Computed values

We ran LAK ΔSCF on r2SCAN geometries on an O atom (neighbours Ga at 1.86 Å (which has 5 O), Zn at 2.08 Å (5 O), In at 2.25 Å (5 O); 3.36 Å from the defect) at an O vacancy holding one H (charge -1; as H on metal; the missing O was bonded to 3 In and 1 Ga; nearest metals Zn at 1.4 Å, In at 1.8 Å, In at 2.3 Å, Ga at 3.0 Å and Ga at 3.5 Å) in amorphous InGaZnO4 of low density (5.53 g/cm³) (remark: not checked against measurements; a learned potential made the glass; metals trap two of the electrons, and in HSE06 such forms are almost never as stable as charge +1; includes a lasting rearrangement of the glass; without the cell's charged background, about 0.2 eV higher per unit of positive charge) and found that its EB(O 1s) − ⟨EB(O 1s, defect-free film)⟩ is -1.28 eV. When the Sn–As complex (Sn_Si–As_Si) in α-quartz SiO2 (space group P3221) (charge +1, atom: O with 1 As at 1.67 Å and 1 Sn at 2.00 Å, 1.7 Å from the defect) is calculated with r2SCAN ΔSCF (remark: such values missed their lab check), the O 1s core-level shift relative to the perfect crystal is 1.47 eV, the initial-state term of ΔEB(O 1s) (defective minus perfect crystal) is 2.35 eV and the final-state term of the O 1s CLS (referenced to the defect-free bulk) is -0.88 eV.